Simulation summary

Q: What does DFT-r2SCAN give for an extra Cl atom in amorphous Ta4N (in one cell, at the highest saddle of the easiest endless path, with nearby atoms Ta 2.47, Ta 2.47, Ta 2.49, Ta 2.51, Ta 2.62, Ta 2.98 Å away) (remark: a learned potential made the glass; no mode is imaginary here, as the unstable one also moves the host)?
A: The vibrational frequency of Cl in the fixed host (lowest of three modes) is 87 cm⁻¹, the vibrational frequency of Cl in the fixed host (middle of three modes) is 248 cm⁻¹ and the vibrational frequency of Cl in the fixed host (highest of three modes) is 314 cm⁻¹.

Q: What does rev-vdW-DF2 give for Ti(0001) with Cl at the transition state for inward diffusion (Cl coverage 1.9 atoms/nm², between the most stable subsurface sites at depths of up to 2.15 Å and 2.15–4.3 Å) (remark: magnetic, but relaxed without spin; a whole plane shifted sideways, so it may depend on the slab's size)?
A: The vibrational frequency of Cl in the fixed host (lower of two modes across the path) is 328 cm⁻¹ and the vibrational frequency of Cl in the fixed host (higher of two modes across the path) is 395 cm⁻¹.